First-principles data

transition-state theory on rev-vdW-DF2//r2SCAN+rVV10 run on α-cristobalite SiO2(101) with 4.9 single silanols per nm², reaction O-MoCl2(OH)2* + H2O → O-MoCl(OH)3* + HCl (co-reactant's ligand exchange; following O-H* + MoCl5 → O-MoCl4* + HCl and then O-MoCl4* + H2O → O-MoCl3(OH)* + HCl and then O-MoCl3(OH)* + H2O → O-MoCl2(OH)2* + HCl; the grafted Mo is bonded to one O of the surface), 1.63 nm² cell (remark: r2SCAN+rVV10 missed its lab check on barriers; a lower path may exist; other bonds change too; the products lie above the transition state) finished: decadic logarithm of the rate per available site in 1/s, from the gas phase over the barrier, at 1 Torr and 100 °C = 1.9, decadic logarithm of the rate per available site in 1/s, from the gas phase over the barrier, at 1 Torr and 200 °C = 1.7, decadic logarithm of the rate per available site in 1/s, from the gas phase over the barrier, at 1 Torr and 300 °C = 1.7, decadic logarithm of the rate per available site in 1/s, from the gas phase over the barrier, at 1 Torr and 400 °C = 1.6, log10 k_ads→TS (k in s⁻¹) at 100 °C = 4.3, log10 k_ads→TS (k in s⁻¹) at 200 °C = 6.1